Simulation summary

According to ωB97M-V//ωB97X-D3(BJ), the gas-phase ligand-exchange reaction TiBr4 + Si2H6 → TiHBr3 + SiH3SiH2Br (remark: not checked against measurements) has a H(TS) − H(separated reactants) at 298 K on the singlet (S = 0) surface of 115.1 kJ mol⁻¹. According to CCSD(T)//PBE0-D3(BJ), the gas-phase reaction CH3N(CH3)CH2CHNCH3 → HN(CH3)2 + CH2CHNCH2 (remark: the same calculation in ωB97M-V missed its lab check on main-group barriers) has an activation enthalpy at 298 K (one step) of 303.6 kJ mol⁻¹. According to CCSD(T)//ωB97M-V, the gas-phase reaction SiH3(SiMe3) → SiH2 + SiHMe3 (remark: the same calculation in ωB97M-V missed its lab check; the saddle lies below the separated products) has an enthalpy of activation at 298 K (one step) of 162.4 kJ mol⁻¹. According to PBE0-D3(BJ)//ωB97X-D3(BJ), RhH(CO)3 + H2O → RhH2(OH)(CO)3 (gas phase, oxidative addition) (remark: the same calculation in ωB97M-V missed its lab check on activation energies) has a H(TS) − H(separated reactants) at 298 K on the singlet (S = 0) surface of 160.2 kJ mol⁻¹. At the r2SCAN-D4//PBE0-D3(BJ) level, the gas-phase reaction SiH3OCH(CH3)2 → SiHOCH(CH3)2 + H2 (remark: the same calculation in ωB97M-V missed its lab check on main-group barriers) shows an activation enthalpy at 298 K (one step) of 244.3 kJ mol⁻¹. According to r2SCAN-D4//ωB97X-D3(BJ) (ωB97X-V for some structures), the gas-phase reaction Ru(cymene) + Si(OH)4 → RuH(OSi(OH)3)(cymene) (second reactant: a molecular model of a silanol, in a model with no Si-H; surface modeled: silica; cymene: p-cymene) (remark: not checked against measurements; another of the model's groups binds in the highest saddle, which may lie too low) has a ΔH‡(298 K) relative to separated reactants on the triplet surface of -22.0 kJ mol⁻¹. According to PBE0-D3(BJ)//ωB97X-D3(BJ), the gas-phase reaction Si(CH3)3(N(CH3)2) + SiH(OSiH3)3 → SiH(CH3)3 + Si(OSiH3)3(N(CH3)2) (second reactant: a molecular model of a hydride; surface modeled: silica) (remark: not checked against measurements) has a H(TS) − H(separated reactants) at 298 K on the singlet (S = 0) surface of 86.6 kJ mol⁻¹. According to PBE0-D3(BJ), the gas-phase reaction Al(CH3CH(CH2)CH3)2(iPr-amd) → Al(CH3CH(CH2)CH3)(iPr-amd)(CH3) + CH3CHCH2 (iPr-amd: N,N'-diisopropylacetamidinate) (remark: the same calculation in ωB97M-V missed its lab check on main-group barriers) has an activation enthalpy at 298 K (one step) of 230.3 kJ mol⁻¹ and a ΔS‡(298 K, 1 bar), single step of -17 J/(mol K). At the PBE0-D3(BJ) level, the gas-phase reaction SiH2Cl2 + HF → SiHFCl2 + H2 (remark: not checked against measurements; the barrier from the reactants' complex may be much higher) shows a single-step enthalpy of the transition state relative to separated reactants at 298 K of 116.6 kJ mol⁻¹ and an activation entropy at 298 K and 1 bar for a single step, relative to separated reactants of -130 J/(mol K). At the optB88-vdW//PBE0-D3(BJ) level, the gas-phase reaction SiI3CH2CHCH2 → SiI2CHCHCH2 + HI (remark: the same calculation in ωB97M-V missed its lab check on main-group barriers; the saddle lies below the separated products) shows an activation enthalpy at 298 K (one step) of 242.1 kJ mol⁻¹. According to rev-vdW-DF2//PBE0-D3(BJ), the gas-phase reaction Al(CH3CH(CH2)CH3)Br2 → AlHBr2 + CH3C(CH2)CH3 (remark: the same calculation in ωB97M-V missed its lab check on main-group barriers; the saddle lies below the separated products) has an activation enthalpy at 298 K (one step) of 98.1 kJ mol⁻¹. At the r2SCAN-D4//PBE0-D3(BJ) level, the gas-phase reaction HfCp2Me2 + H2O → HfCpMe2(OH) + CpH (remark: not checked against measurements; the barrier from the reactants' complex may be much higher) shows a single-step enthalpy of the transition state relative to separated reactants at 298 K of 67.5 kJ mol⁻¹. At the PW6B95-D3(BJ)//ωB97X-D3(BJ) level, the bimolecular gas-phase abstraction step H + Al(CH3)2Cl → Al(CH2)(CH3)Cl + H2 (remark: the same calculation in ωB97M-V missed its lab check on activation energies) shows an enthalpy of the doublet transition state relative to the separated reactants at 298 K of 22.9 kJ mol⁻¹. At the CCSD(T)//PBE0-D3(BJ) level, the gas-phase reaction GaH2(NMe2) → GaH3 + MeN=CH2 (remark: not checked against measurements) shows an enthalpy of activation at 298 K (one step) of 163.2 kJ mol⁻¹. At the CCSD(T)//PBE0-D3(BJ) level, the gas-phase reaction SiH3(NMe2) + NH3 → SiH2(NH2)(NMe2) + H2 (remark: not checked against measurements; the barrier from the reactants' complex may be much higher) shows a single-step enthalpy of the transition state relative to separated reactants at 298 K of 153.2 kJ mol⁻¹. At the ωB97M-V//PBE0-D3(BJ) level, the gas-phase reaction Zn(NEt2)2 + H2S → Zn(NEt2)(SH) + HNEt2 (remark: not checked against measurements; the reactants first form a complex; the barrier from the reactants' complex may be much higher) shows a single-step enthalpy of the transition state relative to separated reactants at 298 K of -1.9 kJ mol⁻¹, a single-step activation free energy from separated reactants at 298 K and 1 bar of 42 kJ mol⁻¹, a single-step activation free energy from separated reactants at 500 K and 1 bar of 74 kJ mol⁻¹ and a single-step activation free energy from separated reactants at 700 K and 1 bar of 105 kJ mol⁻¹.